Calculated properties

formula  space group  case  theory  remark  highest optical phonon frequency at Γ [cm^-1]
YIn2S3  #164  constrained to the YSc2S3 lattice  PBEsol  without LO-TO splitting  299
Pt2Au3  #166  biaxially strained by -1% in the (0001) plane  MACE-MPA-0 (machine-learned potential)  without LO-TO splitting  140